When the reaction AlI* + H* → Al* + HI* on Mo(321) is calculated with r2SCAN+rVV10//rev-vdW-DF2 (remark: the same calculation in rev-vdW-DF2 missed its lab check; no saddle, and the path may rise further; the top lies below the separated reactants or products), the E_a along the proposed path (from separately adsorbed reactants) is 1.96 eV.
When the reaction Ru(EtCp)(dmpd)* + O* → Ru(cyclo[C(CHCH3)CHCHCHCH])(dmpd)* + OH* on Ru(0001) (dmpd: 2,4-dimethylpentadienyl) is calculated with RPBE//rev-vdW-DF2 (remark: an adsorbed state has a lower form, perhaps behind a barrier; no saddle, and the path may rise further), the E_a along the proposed path (from separately adsorbed reactants) is 1.40 eV.